Relaxed structures from a DFT study of these cases:
- a 2-atom Bi cluster on bare Ge(100), with buckled dimers (p(2×2))
- a single Bi adatom on bare Ge(100), with buckled dimers (p(2×2))
- a 3-atom Bi cluster on bare Ge(100), with buckled dimers (p(2×2))
- a 4-atom Bi cluster on bare Ge(100), with buckled dimers (p(2×2))
- a 5-atom Bi cluster on bare Ge(100), with buckled dimers (p(2×2))
- a 6-atom Bi cluster on bare Ge(100), with buckled dimers (p(2×2))

They can include metastable forms and reference structures, such as a clean host or a free molecule. Learned potentials proposed many of the starting structures, and made any amorphous part.

A slab (BiGe56H16, net moment 1 μB), relaxed in r2SCAN+rVV10 with the first 32 atoms held:
73
Lattice="11.3135 0 0 0 11.3135 0 0 0 28.2" pbc="T T F"
H 3.683 0.842 2.007
H 9.322 0.855 2
H 4.815 1.974 2.007
H 10.459 1.992 2
H 0.855 3.665 2
H 6.499 3.683 2.007
H 1.992 4.802 2
H 7.63 4.815 2.007
H 3.665 6.512 2
H 9.34 6.499 2.007
H 4.802 7.648 2
H 10.472 7.63 2.007
H 0.842 9.34 2.007
H 6.512 9.322 2
H 1.974 10.472 2.007
H 7.648 10.459 2
Ge 2.828 0 2.938
Ge 8.485 0 2.938
Ge 0 2.828 2.938
Ge 5.657 2.828 2.938
Ge 2.828 5.657 2.938
Ge 8.485 5.657 2.938
Ge 0 8.485 2.938
Ge 5.657 8.485 2.938
Ge 1.414 1.414 4.352
Ge 7.071 1.414 4.352
Ge 4.243 4.242 4.352
Ge 9.899 4.242 4.352
Ge 1.414 7.071 4.352
Ge 7.071 7.071 4.352
Ge 4.243 9.899 4.352
Ge 9.899 9.899 4.352
Ge 11.304 0.01 5.752
Ge 8.517 2.818 5.752
Ge 2.789 2.863 5.766
Ge 0.022 5.625 5.77
Ge 5.647 5.669 5.755
Ge 2.873 8.443 5.766
Ge 8.46 8.512 5.758
Ge 5.642 11.311 5.755
Ge 4.205 1.423 7.114
Ge 7.086 4.246 7.098
Ge 9.885 7.065 7.101
Ge 1.442 9.899 7.09
Ge 9.932 1.44 7.215
Ge 7.031 9.901 7.209
Ge 1.403 4.233 7.289
Ge 4.269 7.04 7.264
Ge 0.136 8.354 8.439
Ge 2.797 0.01 8.518
Ge 5.679 2.813 8.468
Ge 8.501 5.65 8.508
Ge 8.437 0.055 8.574
Ge 2.855 5.633 8.726
Ge 5.649 8.506 8.713
Ge 0.003 2.795 8.764
Ge 9.967 9.863 9.738
Ge 1.525 1.369 10.142
Ge 7.115 1.534 10.056
Ge 4.224 4.052 10.061
Ge 9.762 4.22 10.06
Ge 7.146 7.061 10.091
Ge 1.496 7.175 10.101
Ge 4.078 9.85 10.066
Ge 4.967 0.667 10.822
Ge 6.371 4.873 10.883
Ge 10.9 6.082 11.199
Ge 9.203 7.909 11.197
Ge 0.645 10.578 11.169
Ge 3.291 2.349 11.673
Ge 8.102 3.207 11.665
Ge 2.444 8.849 11.712
Bi 9.527 10.31 12.466

A slab (BiGe56H16), relaxed in PBEsol with the first 32 atoms held:
73
Lattice="11.3135 0 0 0 11.3135 0 0 0 28.2" pbc="T T F"
H 3.683 0.842 2.007
H 9.322 0.855 2
H 4.815 1.974 2.007
H 10.459 1.992 2
H 0.855 3.665 2
H 6.499 3.683 2.007
H 1.992 4.802 2
H 7.63 4.815 2.007
H 3.665 6.512 2
H 9.34 6.499 2.007
H 4.802 7.648 2
H 10.472 7.63 2.007
H 0.842 9.34 2.007
H 6.512 9.322 2
H 1.974 10.472 2.007
H 7.648 10.459 2
Ge 2.828 0 2.938
Ge 8.485 0 2.938
Ge 0 2.828 2.938
Ge 5.657 2.828 2.938
Ge 2.828 5.657 2.938
Ge 8.485 5.657 2.938
Ge 0 8.485 2.938
Ge 5.657 8.485 2.938
Ge 1.414 1.414 4.352
Ge 7.071 1.414 4.352
Ge 4.243 4.242 4.352
Ge 9.899 4.242 4.352
Ge 1.414 7.071 4.352
Ge 7.071 7.071 4.352
Ge 4.243 9.899 4.352
Ge 9.899 9.899 4.352
Ge 5.641 -0.001 5.759
Ge 11.31 0.002 5.755
Ge 8.513 2.827 5.755
Ge 2.794 2.858 5.773
Ge 0.02 5.626 5.773
Ge 5.656 5.664 5.759
Ge 2.866 8.448 5.773
Ge 8.464 8.51 5.765
Ge 4.203 1.413 7.136
Ge 7.078 4.236 7.128
Ge 9.878 7.053 7.118
Ge 1.435 9.895 7.121
Ge 9.93 1.44 7.203
Ge 7.03 9.9 7.212
Ge 1.4 4.232 7.287
Ge 4.273 7.041 7.256
Ge 5.677 2.8 8.501
Ge 8.485 5.669 8.545
Ge 0.104 8.342 8.483
Ge 2.801 11.312 8.545
Ge 8.421 0.082 8.566
Ge 2.868 5.624 8.714
Ge 5.642 8.507 8.71
Ge 0.019 2.772 8.755
Ge 10.011 9.963 9.737
Ge 7.124 1.531 10.094
Ge 4.198 4.04 10.078
Ge 9.754 4.169 10.051
Ge 7.113 7.067 10.114
Ge 1.562 7.191 10.111
Ge 4.082 9.836 10.086
Ge 1.549 1.389 10.165
Ge 4.946 0.684 10.801
Ge 6.367 4.848 10.824
Ge 10.861 6.127 10.962
Ge 9.201 7.935 11.132
Ge 0.682 10.588 11.163
Ge 3.296 2.353 11.722
Ge 8.088 3.222 11.701
Ge 2.464 8.86 11.759
Bi 9.557 10.278 12.475

A slab (BiGe56H16), relaxed in rev-vdW-DF2 with the first 32 atoms held:
73
Lattice="11.3135 0 0 0 11.3135 0 0 0 28.2" pbc="T T F"
H 3.683 0.842 2.007
H 9.322 0.855 2
H 4.815 1.974 2.007
H 10.459 1.992 2
H 0.855 3.665 2
H 6.499 3.683 2.007
H 1.992 4.802 2
H 7.63 4.815 2.007
H 3.665 6.512 2
H 9.34 6.499 2.007
H 4.802 7.648 2
H 10.472 7.63 2.007
H 0.842 9.34 2.007
H 6.512 9.322 2
H 1.974 10.472 2.007
H 7.648 10.459 2
Ge 2.828 0 2.938
Ge 8.485 0 2.938
Ge 0 2.828 2.938
Ge 5.657 2.828 2.938
Ge 2.828 5.657 2.938
Ge 8.485 5.657 2.938
Ge 0 8.485 2.938
Ge 5.657 8.485 2.938
Ge 1.414 1.414 4.352
Ge 7.071 1.414 4.352
Ge 4.243 4.242 4.352
Ge 9.899 4.242 4.352
Ge 1.414 7.071 4.352
Ge 7.071 7.071 4.352
Ge 4.243 9.899 4.352
Ge 9.899 9.899 4.352
Ge 5.639 0 5.786
Ge 11.31 0.002 5.786
Ge 8.514 2.824 5.79
Ge 2.791 2.861 5.804
Ge 0.019 5.627 5.807
Ge 5.655 5.665 5.79
Ge 2.87 8.445 5.804
Ge 8.465 8.508 5.797
Ge 4.209 1.418 7.19
Ge 7.08 4.241 7.185
Ge 9.88 7.055 7.19
Ge 1.447 9.903 7.175
Ge 9.939 1.443 7.266
Ge 1.403 4.236 7.348
Ge 4.275 7.04 7.32
Ge 7.03 9.901 7.263
Ge 2.8 0.013 8.639
Ge 8.435 0.066 8.647
Ge 5.686 2.797 8.588
Ge 0.143 8.336 8.567
Ge 8.48 5.665 8.65
Ge 0.009 2.791 8.848
Ge 2.865 5.63 8.811
Ge 5.644 8.512 8.797
Ge 9.986 9.903 9.857
Ge 7.139 1.518 10.201
Ge 4.21 4.041 10.191
Ge 9.773 4.201 10.192
Ge 4.078 9.833 10.203
Ge 1.535 1.401 10.283
Ge 7.112 7.089 10.259
Ge 1.535 7.16 10.256
Ge 4.969 0.666 10.994
Ge 6.369 4.867 11.037
Ge 0.649 10.601 11.324
Ge 10.909 6.07 11.351
Ge 9.208 7.931 11.354
Ge 3.278 2.379 11.887
Ge 8.134 3.179 11.857
Ge 2.472 8.836 11.912
Bi 9.482 10.376 12.603

A slab (Bi2Ge56H16), relaxed in r2SCAN+rVV10 with the first 32 atoms held:
74
Lattice="11.3135 0 0 0 11.3135 0 0 0 28.2" pbc="T T F"
H 3.683 0.842 2.007
H 9.322 0.855 2
H 4.815 1.974 2.007
H 10.459 1.992 2
H 0.855 3.665 2
H 6.499 3.683 2.007
H 1.992 4.802 2
H 7.63 4.815 2.007
H 3.665 6.512 2
H 9.34 6.499 2.007
H 4.802 7.648 2
H 10.472 7.63 2.007
H 0.842 9.34 2.007
H 6.512 9.322 2
H 1.974 10.472 2.007
H 7.648 10.459 2
Ge 2.828 0 2.938
Ge 8.485 0 2.938
Ge 0 2.828 2.938
Ge 5.657 2.828 2.938
Ge 2.828 5.657 2.938
Ge 8.485 5.657 2.938
Ge 0 8.485 2.938
Ge 5.657 8.485 2.938
Ge 1.414 1.414 4.352
Ge 7.071 1.414 4.352
Ge 4.243 4.242 4.352
Ge 9.899 4.242 4.352
Ge 1.414 7.071 4.352
Ge 7.071 7.071 4.352
Ge 4.243 9.899 4.352
Ge 9.899 9.899 4.352
Ge 11.306 0.005 5.756
Ge 8.51 2.796 5.758
Ge 2.796 2.868 5.761
Ge 0.021 5.649 5.76
Ge 5.636 5.664 5.76
Ge 2.861 8.445 5.761
Ge 8.46 8.517 5.758
Ge 5.664 11.308 5.756
Ge 4.233 1.435 7.091
Ge 7.065 4.215 7.088
Ge 9.905 7.097 7.088
Ge 1.423 9.878 7.091
Ge 9.916 1.4 7.238
Ge 7.054 9.913 7.239
Ge 1.421 4.27 7.263
Ge 4.236 7.043 7.263
Ge 8.485 5.657 8.41
Ge 2.828 0 8.465
Ge 5.626 2.845 8.498
Ge 0.03 8.468 8.497
Ge 8.485 0 8.697
Ge 0.023 2.807 8.683
Ge 5.634 8.506 8.683
Ge 2.828 5.657 8.776
Ge 9.849 4.312 9.927
Ge 7.121 7.001 9.927
Ge 1.579 1.455 10.062
Ge 7.02 1.468 10.055
Ge 4.224 4.076 10.102
Ge 1.433 7.238 10.102
Ge 9.951 9.845 10.055
Ge 4.078 9.859 10.061
Ge 4.873 0.695 10.883
Ge 0.785 10.619 10.883
Ge 7.96 3.441 11.164
Ge 6.164 5.16 11.168
Ge 10.806 6.153 11.169
Ge 9.011 7.873 11.164
Ge 3.225 2.42 11.711
Ge 2.432 8.893 11.71
Bi 7.405 4.607 13.598
Bi 9.565 6.707 13.598

A slab (Bi2Ge56H16), relaxed in PBEsol with the first 32 atoms held:
74
Lattice="11.3135 0 0 0 11.3135 0 0 0 28.2" pbc="T T F"
H 3.683 0.842 2.007
H 9.322 0.855 2
H 4.815 1.974 2.007
H 10.459 1.992 2
H 0.855 3.665 2
H 6.499 3.683 2.007
H 1.992 4.802 2
H 7.63 4.815 2.007
H 3.665 6.512 2
H 9.34 6.499 2.007
H 4.802 7.648 2
H 10.472 7.63 2.007
H 0.842 9.34 2.007
H 6.512 9.322 2
H 1.974 10.472 2.007
H 7.648 10.459 2
Ge 2.828 0 2.938
Ge 8.485 0 2.938
Ge 0 2.828 2.938
Ge 5.657 2.828 2.938
Ge 2.828 5.657 2.938
Ge 8.485 5.657 2.938
Ge 0 8.485 2.938
Ge 5.657 8.485 2.938
Ge 1.414 1.414 4.352
Ge 7.071 1.414 4.352
Ge 4.243 4.242 4.352
Ge 9.899 4.242 4.352
Ge 1.414 7.071 4.352
Ge 7.071 7.071 4.352
Ge 4.243 9.899 4.352
Ge 9.899 9.899 4.352
Ge 11.303 0.006 5.757
Ge 8.506 2.8 5.765
Ge 2.796 2.868 5.765
Ge 0.02 5.648 5.764
Ge 5.638 5.661 5.768
Ge 2.86 8.446 5.765
Ge 8.463 8.513 5.764
Ge 5.663 11.31 5.76
Ge 4.234 1.438 7.106
Ge 7.062 4.215 7.116
Ge 9.907 7.09 7.105
Ge 1.414 9.875 7.098
Ge 9.913 1.4 7.241
Ge 7.057 9.915 7.242
Ge 1.425 4.275 7.269
Ge 4.235 7.042 7.269
Ge 8.487 5.657 8.449
Ge 5.629 2.837 8.536
Ge 0.023 8.466 8.511
Ge 2.822 11.308 8.476
Ge 0.03 2.801 8.685
Ge 5.628 8.515 8.685
Ge 8.489 11.31 8.704
Ge 2.828 5.661 8.791
Ge 7.109 7.015 9.947
Ge 9.867 4.302 9.95
Ge 1.598 1.476 10.079
Ge 7.026 1.451 10.09
Ge 4.21 4.071 10.13
Ge 1.445 7.255 10.116
Ge 4.066 9.854 10.072
Ge 9.971 9.857 10.063
Ge 4.852 0.704 10.883
Ge 0.825 10.625 10.879
Ge 7.958 3.444 11.174
Ge 6.153 5.167 11.189
Ge 10.819 6.156 11.182
Ge 9.017 7.88 11.168
Ge 2.441 8.895 11.745
Ge 3.224 2.423 11.753
Bi 7.421 4.621 13.607
Bi 9.566 6.711 13.604

A slab (Bi2Ge56H16), relaxed in rev-vdW-DF2 with the first 32 atoms held:
74
Lattice="11.3135 0 0 0 11.3135 0 0 0 28.2" pbc="T T F"
H 3.683 0.842 2.007
H 9.322 0.855 2
H 4.815 1.974 2.007
H 10.459 1.992 2
H 0.855 3.665 2
H 6.499 3.683 2.007
H 1.992 4.802 2
H 7.63 4.815 2.007
H 3.665 6.512 2
H 9.34 6.499 2.007
H 4.802 7.648 2
H 10.472 7.63 2.007
H 0.842 9.34 2.007
H 6.512 9.322 2
H 1.974 10.472 2.007
H 7.648 10.459 2
Ge 2.828 0 2.938
Ge 8.485 0 2.938
Ge 0 2.828 2.938
Ge 5.657 2.828 2.938
Ge 2.828 5.657 2.938
Ge 8.485 5.657 2.938
Ge 0 8.485 2.938
Ge 5.657 8.485 2.938
Ge 1.414 1.414 4.352
Ge 7.071 1.414 4.352
Ge 4.243 4.242 4.352
Ge 9.899 4.242 4.352
Ge 1.414 7.071 4.352
Ge 7.071 7.071 4.352
Ge 4.243 9.899 4.352
Ge 9.899 9.899 4.352
Ge 11.308 0.003 5.787
Ge 8.505 2.8 5.796
Ge 2.797 2.865 5.798
Ge 0.018 5.652 5.794
Ge 5.639 5.661 5.794
Ge 2.86 8.448 5.798
Ge 8.465 8.513 5.796
Ge 5.662 11.31 5.788
Ge 4.236 1.432 7.168
Ge 7.059 4.217 7.171
Ge 9.911 7.096 7.171
Ge 1.421 9.881 7.167
Ge 9.917 1.399 7.295
Ge 1.42 4.274 7.322
Ge 4.237 7.039 7.322
Ge 7.053 9.914 7.295
Ge 8.485 5.656 8.532
Ge 2.828 0 8.582
Ge 5.625 2.84 8.619
Ge 0.032 8.473 8.618
Ge 8.485 0 8.78
Ge 0.026 2.802 8.769
Ge 5.63 8.511 8.769
Ge 2.828 5.657 8.867
Ge 9.857 4.297 10.064
Ge 7.113 7.016 10.064
Ge 1.583 1.473 10.2
Ge 7.027 1.454 10.194
Ge 4.195 4.065 10.241
Ge 1.462 7.248 10.241
Ge 4.074 9.84 10.199
Ge 9.944 9.859 10.194
Ge 4.867 0.688 11.062
Ge 0.791 10.625 11.062
Ge 7.976 3.42 11.347
Ge 6.15 5.161 11.323
Ge 10.821 6.152 11.323
Ge 8.995 7.893 11.347
Ge 3.197 2.442 11.923
Ge 2.46 8.871 11.923
Bi 7.396 4.608 13.795
Bi 9.575 6.705 13.795

A slab (Bi3Ge56H16, net moment 1 μB), relaxed in r2SCAN+rVV10 with the first 32 atoms held:
75
Lattice="11.3135 0 0 0 11.3135 0 0 0 28.2" pbc="T T F"
H 3.683 0.842 2.007
H 9.322 0.855 2
H 4.815 1.974 2.007
H 10.459 1.992 2
H 0.855 3.665 2
H 6.499 3.683 2.007
H 1.992 4.802 2
H 7.63 4.815 2.007
H 3.665 6.512 2
H 9.34 6.499 2.007
H 4.802 7.648 2
H 10.472 7.63 2.007
H 0.842 9.34 2.007
H 6.512 9.322 2
H 1.974 10.472 2.007
H 7.648 10.459 2
Ge 2.828 0 2.938
Ge 8.485 0 2.938
Ge 0 2.828 2.938
Ge 5.657 2.828 2.938
Ge 2.828 5.657 2.938
Ge 8.485 5.657 2.938
Ge 0 8.485 2.938
Ge 5.657 8.485 2.938
Ge 1.414 1.414 4.352
Ge 7.071 1.414 4.352
Ge 4.243 4.242 4.352
Ge 9.899 4.242 4.352
Ge 1.414 7.071 4.352
Ge 7.071 7.071 4.352
Ge 4.243 9.899 4.352
Ge 9.899 9.899 4.352
Ge 11.292 0.023 5.75
Ge 8.488 2.821 5.763
Ge 2.806 2.863 5.762
Ge 0.036 5.63 5.761
Ge 5.62 5.684 5.763
Ge 2.852 8.446 5.759
Ge 8.48 8.493 5.761
Ge 5.68 11.291 5.752
Ge 4.254 1.423 7.075
Ge 7.041 4.253 7.111
Ge 9.926 7.06 7.106
Ge 1.405 9.883 7.068
Ge 9.905 1.437 7.224
Ge 7.068 9.879 7.225
Ge 1.441 4.274 7.275
Ge 4.218 7.044 7.279
Ge 2.836 11.302 8.394
Ge 5.594 2.863 8.503
Ge 8.488 5.655 8.491
Ge 0.047 8.459 8.492
Ge 8.488 0 8.635
Ge 11.307 2.86 8.678
Ge 5.669 8.459 8.685
Ge 2.825 5.661 8.825
Ge 1.471 1.336 9.904
Ge 4.172 9.942 9.933
Ge 7.029 1.454 9.98
Ge 9.94 9.855 9.98
Ge 9.962 4.409 10.082
Ge 7.009 6.899 10.08
Ge 4.357 4.203 10.17
Ge 1.287 7.125 10.154
Ge 7.814 3.577 10.864
Ge 9.157 7.728 10.871
Ge 5.129 0.496 11.186
Ge 0.51 10.829 11.198
Ge 3.307 2.205 11.267
Ge 2.314 9.099 11.285
Ge 6.082 5.206 11.706
Ge 10.895 6.105 11.702
Bi 0.256 0.034 13.88
Bi 2.872 1.489 13.918
Bi 2.806 9.738 13.956

A slab (Bi3Ge56H16, net moment 1 μB), relaxed in r2SCAN+rVV10 with the first 32 atoms held:
75
Lattice="11.3135 0 0 0 11.3135 0 0 0 28.2" pbc="T T F"
H 3.683 0.842 2.007
H 9.322 0.855 2
H 4.815 1.974 2.007
H 10.459 1.992 2
H 0.855 3.665 2
H 6.499 3.683 2.007
H 1.992 4.802 2
H 7.63 4.815 2.007
H 3.665 6.512 2
H 9.34 6.499 2.007
H 4.802 7.648 2
H 10.472 7.63 2.007
H 0.842 9.34 2.007
H 6.512 9.322 2
H 1.974 10.472 2.007
H 7.648 10.459 2
Ge 2.828 0 2.938
Ge 8.485 0 2.938
Ge 0 2.828 2.938
Ge 5.657 2.828 2.938
Ge 2.828 5.657 2.938
Ge 8.485 5.657 2.938
Ge 0 8.485 2.938
Ge 5.657 8.485 2.938
Ge 1.414 1.414 4.352
Ge 7.071 1.414 4.352
Ge 4.243 4.242 4.352
Ge 9.899 4.242 4.352
Ge 1.414 7.071 4.352
Ge 7.071 7.071 4.352
Ge 4.243 9.899 4.352
Ge 9.899 9.899 4.352
Ge 11.293 0.051 5.75
Ge 0.02 5.606 5.75
Ge 2.895 8.445 5.744
Ge 8.419 8.525 5.744
Ge 2.797 2.836 5.774
Ge 8.517 2.82 5.774
Ge 5.673 5.659 5.772
Ge 5.641 11.311 5.772
Ge 9.835 7.034 7.003
Ge 1.478 9.936 7.004
Ge 4.201 1.403 7.159
Ge 7.112 4.253 7.16
Ge 9.917 1.448 7.272
Ge 1.396 4.207 7.272
Ge 4.286 7.049 7.254
Ge 7.029 9.921 7.254
Ge -0.001 8.485 8.167
Ge 5.656 2.828 8.503
Ge 8.542 5.681 8.573
Ge 2.772 11.288 8.573
Ge 8.462 0.026 8.66
Ge 2.852 5.631 8.659
Ge 0 2.828 8.821
Ge 5.657 8.485 8.759
Ge 1.28 7.176 9.707
Ge 10.034 9.794 9.709
Ge 7.105 1.555 10.089
Ge 4.208 4.102 10.089
Ge 1.507 1.359 10.187
Ge 9.807 4.297 10.186
Ge 7.203 7.108 10.158
Ge 4.112 9.861 10.158
Ge 4.944 0.729 10.913
Ge 6.37 4.927 10.913
Ge 10.939 6.273 11.277
Ge 9.209 8.113 11.293
Ge 2.107 8.855 11.291
Ge 0.376 10.695 11.279
Ge 3.244 2.402 11.703
Ge 8.069 3.255 11.702
Bi 1.6 6.851 13.195
Bi 9.721 10.114 13.201
Bi 0.006 8.481 15.102

A slab (Bi3Ge56H16, net moment 1 μB), relaxed in PBEsol with the first 32 atoms held:
75
Lattice="11.3135 0 0 0 11.3135 0 0 0 28.2" pbc="T T F"
H 3.683 0.842 2.007
H 9.322 0.855 2
H 4.815 1.974 2.007
H 10.459 1.992 2
H 0.855 3.665 2
H 6.499 3.683 2.007
H 1.992 4.802 2
H 7.63 4.815 2.007
H 3.665 6.512 2
H 9.34 6.499 2.007
H 4.802 7.648 2
H 10.472 7.63 2.007
H 0.842 9.34 2.007
H 6.512 9.322 2
H 1.974 10.472 2.007
H 7.648 10.459 2
Ge 2.828 0 2.938
Ge 8.485 0 2.938
Ge 0 2.828 2.938
Ge 5.657 2.828 2.938
Ge 2.828 5.657 2.938
Ge 8.485 5.657 2.938
Ge 0 8.485 2.938
Ge 5.657 8.485 2.938
Ge 1.414 1.414 4.352
Ge 7.071 1.414 4.352
Ge 4.243 4.242 4.352
Ge 9.899 4.242 4.352
Ge 1.414 7.071 4.352
Ge 7.071 7.071 4.352
Ge 4.243 9.899 4.352
Ge 9.899 9.899 4.352
Ge 11.292 0.022 5.756
Ge 8.485 2.821 5.767
Ge 2.807 2.862 5.766
Ge 0.039 5.629 5.768
Ge 5.619 5.684 5.768
Ge 2.852 8.446 5.764
Ge 8.482 8.493 5.766
Ge 5.681 11.291 5.761
Ge 4.253 1.426 7.092
Ge 7.034 4.246 7.125
Ge 9.93 7.065 7.121
Ge 1.403 9.881 7.081
Ge 9.899 1.433 7.23
Ge 7.072 9.877 7.236
Ge 1.444 4.27 7.283
Ge 4.214 7.042 7.286
Ge 2.833 11.302 8.417
Ge 5.595 2.854 8.538
Ge 8.489 5.652 8.503
Ge 0.046 8.465 8.525
Ge 8.49 -0.001 8.656
Ge 11.301 2.857 8.684
Ge 5.672 8.455 8.692
Ge 2.825 5.657 8.837
Ge 1.451 1.33 9.928
Ge 4.177 9.936 9.946
Ge 7.023 1.437 10.02
Ge 9.94 9.862 10.024
Ge 9.971 4.415 10.091
Ge 6.995 6.884 10.091
Ge 4.367 4.22 10.189
Ge 1.279 7.106 10.174
Ge 7.809 3.583 10.854
Ge 9.165 7.7 10.855
Ge 3.314 2.209 11.244
Ge 5.118 0.48 11.255
Ge 2.325 9.076 11.291
Ge 0.526 10.818 11.257
Ge 6.09 5.205 11.739
Ge 10.892 6.092 11.732
Bi 3.003 1.437 13.894
Bi 2.914 9.706 13.936
Bi 0.381 0.004 13.959

A slab (Bi3Ge56H16), relaxed in rev-vdW-DF2 with the first 32 atoms held:
75
Lattice="11.3135 0 0 0 11.3135 0 0 0 28.2" pbc="T T F"
H 3.683 0.842 2.007
H 9.322 0.855 2
H 4.815 1.974 2.007
H 10.459 1.992 2
H 0.855 3.665 2
H 6.499 3.683 2.007
H 1.992 4.802 2
H 7.63 4.815 2.007
H 3.665 6.512 2
H 9.34 6.499 2.007
H 4.802 7.648 2
H 10.472 7.63 2.007
H 0.842 9.34 2.007
H 6.512 9.322 2
H 1.974 10.472 2.007
H 7.648 10.459 2
Ge 2.828 0 2.938
Ge 8.485 0 2.938
Ge 0 2.828 2.938
Ge 5.657 2.828 2.938
Ge 2.828 5.657 2.938
Ge 8.485 5.657 2.938
Ge 0 8.485 2.938
Ge 5.657 8.485 2.938
Ge 1.414 1.414 4.352
Ge 7.071 1.414 4.352
Ge 4.243 4.242 4.352
Ge 9.899 4.242 4.352
Ge 1.414 7.071 4.352
Ge 7.071 7.071 4.352
Ge 4.243 9.899 4.352
Ge 9.899 9.899 4.352
Ge 11.299 0.017 5.797
Ge 8.482 2.828 5.808
Ge 2.815 2.857 5.8
Ge 0.037 5.627 5.8
Ge 5.62 5.689 5.816
Ge 2.851 8.446 5.803
Ge 8.481 8.49 5.794
Ge 5.676 11.291 5.796
Ge 4.256 1.424 7.16
Ge 7.03 4.247 7.207
Ge 9.927 7.061 7.172
Ge 1.42 9.886 7.156
Ge 9.906 1.437 7.285
Ge 1.453 4.278 7.332
Ge 7.064 9.867 7.281
Ge 4.212 7.051 7.359
Ge 2.848 11.299 8.535
Ge 8.494 5.661 8.604
Ge 0.047 8.452 8.599
Ge 8.448 0.029 8.734
Ge 5.593 2.853 8.654
Ge 0.001 2.867 8.789
Ge 5.64 8.499 8.83
Ge 2.825 5.65 8.963
Ge 1.489 1.359 10.06
Ge 9.905 9.855 10.069
Ge 4.262 10.084 10.146
Ge 6.877 1.305 10.159
Ge 9.963 4.406 10.218
Ge 6.966 6.882 10.205
Ge 1.29 7.133 10.304
Ge 4.315 4.155 10.357
Ge 7.752 3.504 10.972
Ge 9.147 7.706 11.038
Ge 0.464 10.836 11.348
Ge 3.384 2.062 11.512
Ge 2.34 9.154 11.487
Ge 5.281 0.33 11.907
Ge 6.076 5.189 11.904
Ge 10.903 6.077 11.944
Bi 0.029 0.044 14.021
Bi 2.611 1.59 14.175
Bi 2.655 9.829 14.233

A slab (Bi3Ge56H16, net moment 1 μB), relaxed in PBEsol with the first 32 atoms held:
75
Lattice="11.3135 0 0 0 11.3135 0 0 0 28.2" pbc="T T F"
H 3.683 0.842 2.007
H 9.322 0.855 2
H 4.815 1.974 2.007
H 10.459 1.992 2
H 0.855 3.665 2
H 6.499 3.683 2.007
H 1.992 4.802 2
H 7.63 4.815 2.007
H 3.665 6.512 2
H 9.34 6.499 2.007
H 4.802 7.648 2
H 10.472 7.63 2.007
H 0.842 9.34 2.007
H 6.512 9.322 2
H 1.974 10.472 2.007
H 7.648 10.459 2
Ge 2.828 0 2.938
Ge 8.485 0 2.938
Ge 0 2.828 2.938
Ge 5.657 2.828 2.938
Ge 2.828 5.657 2.938
Ge 8.485 5.657 2.938
Ge 0 8.485 2.938
Ge 5.657 8.485 2.938
Ge 1.414 1.414 4.352
Ge 7.071 1.414 4.352
Ge 4.243 4.242 4.352
Ge 9.899 4.242 4.352
Ge 1.414 7.071 4.352
Ge 7.071 7.071 4.352
Ge 4.243 9.899 4.352
Ge 9.899 9.899 4.352
Ge 2.898 8.441 5.75
Ge 8.415 8.527 5.749
Ge 5.637 0 5.777
Ge 11.294 0.05 5.754
Ge 2.795 2.836 5.779
Ge 8.518 2.82 5.781
Ge 0.02 5.606 5.756
Ge 5.678 5.657 5.775
Ge 9.827 7.03 7.014
Ge 1.487 9.941 7.013
Ge 4.196 1.402 7.176
Ge 7.119 4.258 7.176
Ge 9.92 1.447 7.28
Ge 1.391 4.203 7.28
Ge 4.292 7.044 7.261
Ge 7.022 9.921 7.261
Ge 11.31 8.489 8.174
Ge 5.654 2.834 8.515
Ge 8.54 5.69 8.609
Ge 2.778 11.28 8.607
Ge 8.457 0.028 8.664
Ge 2.854 5.625 8.661
Ge -0.001 2.823 8.839
Ge 5.66 8.48 8.773
Ge 1.279 7.168 9.711
Ge 10.031 9.802 9.725
Ge 7.11 1.563 10.091
Ge 4.199 4.098 10.102
Ge 1.516 1.365 10.213
Ge 9.799 4.282 10.211
Ge 7.207 7.124 10.2
Ge 4.114 9.841 10.192
Ge 4.933 0.736 10.889
Ge 6.381 4.917 10.896
Ge 10.948 6.258 11.294
Ge 9.235 8.111 11.319
Ge 2.091 8.849 11.306
Ge 0.378 10.697 11.301
Ge 3.255 2.401 11.732
Ge 8.06 3.246 11.729
Bi 1.613 6.853 13.202
Bi 9.758 10.081 13.242
Bi 0.004 8.419 15.118
